1. clean W(110), ordered monolayer of the alcohol C12H26O (R-OH → RO* + ½ H2, R = dodecyl): optB88-vdW on rev-vdW-DF2 geometries (remark: this kind of calculation missed its lab check) most stable coverage by energy per molecule (among 3.54, 4.04 and 4.72) 3.54 molecules/nm²